At the r²SCAN on HSE06 geometries level, Zr_La–V_O in A-La₂O₃ (charge +2, spin 1/2, on the O site with 4 La at a mean 2.39 Å, about C3v symmetry, nucleus: La with 7 O at 2.35 to 2.93 Å, 3.82 Å from the atom with the most spin, mean of 6 alike) shows an integrated spin magnetization in the atom's Voronoi volume of 0.002 electrons.
At the r²SCAN on HSE06 geometries level, Sn_Ge–V_Si in zinc-blende Si₀.₅Ge₀.₅ (F4̄3m) (an ordered alloy, charge 0, spin 1, about C3v symmetry, nucleus: Si with 3 Ge at 2.39 to 2.44 Å and 1 Sn at 2.70 Å, 4.31 Å from the atom with the most spin, mean of 3 alike) (remark: the ground state is unsure; probably depends on the cell's size) shows an integrated spin magnetization in the atom's Voronoi volume of 0.067 electrons.
At the HSE06 level, Be_B–V_N in c-BN (charge +1, spin 1/2, about C3v symmetry, nucleus: B with 4 N at 1.55 to 1.57 Å, 2.57 Å from the atom with the most spin, mean of 3 alike, the higher in isotropic coupling's size of 2 such) shows an integrated spin magnetization in the atom's Voronoi volume of 0.004 electrons, a PAW-sphere s spin population of the atom of 0.001 electrons and a site-projected net spin of p character (PAW sphere) of 0.002 electrons.
At the PBEsol on HSE06 geometries level, Pt on Si's site in 3C-SiC (F-43m) (3C polytype, charge -1, spin 3/2, about Td symmetry, nucleus: Pt with 4 C at 2.07 Å, part of the defect and with the most spin) shows an integrated spin magnetization in the atom's Voronoi volume of 0.585 electrons.
According to DD-PBE0 on HSE06 geometries, Al_Hf–Sc_Hf in ferroelectric orthorhombic HfO₂ (charge -1, spin 1/2, about C1 symmetry, nucleus: Hf with 7 O at 2.05 to 2.25 Å, 3.61 Å from the atom with the most spin) (remark: this charge is never the stable one; the electron may be partly the host's own) has an integrated spin magnetization in the atom's Voronoi volume of -0.001 electrons.
At the r²SCAN on HSE06 geometries level, Ca_Sn in rutile SnO₂ (P4₂/mnm) (charge +1, spin 3/2, about Cs symmetry, nucleus: Sn with 6 O at 2.00 to 2.11 Å, 2.09 Å from the atom with the most spin) (remark: the ground state is unsure) shows an integrated spin magnetization in the atom's Voronoi volume of -0.015 electrons.
According to PBEsol on HSE06 geometries, Ga_Hf–Y_Zr in ordered Hf₀.₅Zr₀.₅O₂ (Pc) (polar orthorhombic phase, Hf and Zr in alternate (001) planes, charge -1, spin 1/2, about C1 symmetry, nucleus: Hf with 7 O at 2.03 to 2.28 Å, 4.58 Å from the atom with the most spin) (remark: this charge is never the stable one) has an integrated spin magnetization in the atom's Voronoi volume of 0.001 electrons.
At the r²SCAN on HSE06 geometries level, S_N–Zr_Al in AlN (charge 0, spin 1, about C3v symmetry, nucleus: Zr with 4 N at 2.12 to 2.46 Å and 1 S at 2.43 Å, part of the defect and with the most spin) shows an integrated spin magnetization in the atom's Voronoi volume of 1.030 electrons.
At the r²SCAN on HSE06 geometries level, Pd_Si in β-Si₃N₄ (charge +1, spin 1/2, about Cs symmetry, nucleus: Pd with 4 N at 1.83 to 1.98 Å, part of the defect and with the most spin) shows an integrated spin magnetization in the atom's Voronoi volume of 0.345 electrons.
According to r²SCAN on HSE06 geometries, Cu on Mg's site in MgO (Fm-3m) (charge 0, spin 1/2, about D4h symmetry, nucleus: Cu with 6 O at 2.03 to 2.16 Å, part of the defect and with the most spin) has an integrated spin magnetization in the atom's Voronoi volume of 0.686 electrons.
At the DD-PBE0 on HSE06 geometries level, Nb_Zr–Sc_Zr in monoclinic ZrO₂ (charge +1, spin 1/2, about C1 symmetry, nucleus: Sc with 7 O at 2.12 to 2.31 Å, part of the defect, 2.2 Å from the atom with the most spin) (remark: a lower, rearranged state exists) shows an integrated spin magnetization in the atom's Voronoi volume of -0.007 electrons.
According to PBEsol on HSE06 geometries, Fe on Ga's site next to Mg on Ga's site in β-Ga2O3 (C2/m) (charge +1, spin 3/2, on the Ga site with 6 O at a mean 2.00 Å and the Ga site with 6 O at a mean 2.00 Å, about C1 symmetry, nucleus: Fe with 6 O at 1.75 to 1.98 Å, part of the defect and with the most spin) (remark: the ground state is unsure) has an integrated spin magnetization in the atom's Voronoi volume of 2.209 electrons.